Calculated properties

According to r2SCAN meta-GGA, Hf2SmCsO6 (space group #26) (remark: without LO-TO splitting) has a maximum zone-center phonon frequency (no LO-TO splitting) of 801 cm^-1.